formula	system	theory	remark	result
GaN(10-10), with one NH2 on each top Ga and one H on each top N	reaction N-H* + SiMe3(NMe2) → N-SiMe3* + HNMe2 (first ligand exchange), 0.99 nm² cell	transition-state theory on ωB97M-V//r²SCAN+rVV10	r2SCAN+rVV10 missed its lab check on barriers	log10 of the rate constant of crossing the barrier in s⁻¹ (from the adsorbed state, 100 °C) -11.9; log10 of the rate constant of crossing the barrier in s⁻¹ (from the adsorbed state, 200 °C) -6.7; log10 of the rate constant of crossing the barrier in s⁻¹ (from the adsorbed state, 300 °C) -3.3; log10 of the rate constant of crossing the barrier in s⁻¹ (from the adsorbed state, 400 °C) -0.9
otherwise clean Si0.5Ge0.5(001)-(2×1) strained to the Si lattice constant (−2.0%)	reaction H* + H* → H2(g) (recombinative desorption) at the two atoms of one dimer (Si-H and Si-H), 2.36 nm² cell	transition-state theory on r²SCAN+rVV10	this method missed its lab check on barriers; one random arrangement of the alloy	log10 of the rate constant of crossing the barrier in s⁻¹ (400 °C) -4.4; log10 of the rate constant of crossing the barrier in s⁻¹ (600 °C) -0.3; log10 of the rate constant of crossing the barrier in s⁻¹ (800 °C) 2.3; log10 of the rate constant of crossing the barrier in s⁻¹ (1000 °C) 4.1
Ru(0001), with a quarter layer of O in hcp hollows (2×2)	reaction Ru(EtCp)2 → C14H17Ru* + H* (dissociative adsorption), 1.01 nm² cell	transition-state theory on r²SCAN+rVV10	this method missed its lab check on barriers	log10 of the rate constant of crossing the barrier in s⁻¹ (from the adsorbed state, 100 °C) 1.1; log10 of the rate constant of crossing the barrier in s⁻¹ (from the adsorbed state, 200 °C) 3.5; log10 of the rate constant of crossing the barrier in s⁻¹ (from the adsorbed state, 300 °C) 5.0; log10 of the rate constant of crossing the barrier in s⁻¹ (from the adsorbed state, 400 °C) 6.1
hydroxylated alpha-Al2O3 (0001) surface with 15.3 bridging OH groups per square nanometre	reaction O-H* + AlBr3 → O-AlBr2* + HBr (first ligand exchange), 1.37 nm² cell	transition-state theory on HSE06-D3(BJ)//r²SCAN+rVV10	r2SCAN+rVV10 missed its lab check on barriers; the products lie above the transition state	log10 of the rate constant of crossing the barrier in s⁻¹ (from the adsorbed state, 100 °C) -1.6; log10 of the rate constant of crossing the barrier in s⁻¹ (from the adsorbed state, 200 °C) 1.5; log10 of the rate constant of crossing the barrier in s⁻¹ (from the adsorbed state, 300 °C) 3.6; log10 of the rate constant of crossing the barrier in s⁻¹ (from the adsorbed state, 400 °C) 5.0